DFT results

formula; system; functional; remark; result
bare Si(100), with buckled dimers (p(2×2)); "gain peak (mostly the antisymmetric deformation of CH3 bonded to N; the 3rd highest in wavenumber of 3 such) in the infrared difference spectrum (after less before, reacting groups only, field normal to the surface, 20 cm-1 line width) of the step Hf(NEtMe)4 → Hf(NEtMe)3* + NEtMe*, 1.2 nm² cell"; r2SCAN+rVV10; the product may have lower forms; ν̃_harm 1426 cm-1
α-quartz silicon dioxide; Li_i-C_Si pair, charge +1, C2 symmetry, local vibrational mode: the highest of 3, in a phonon gap; HSE06 at r2SCAN's lattice; its lab check passed, but had no case like this; ν_harm 1033 cm-1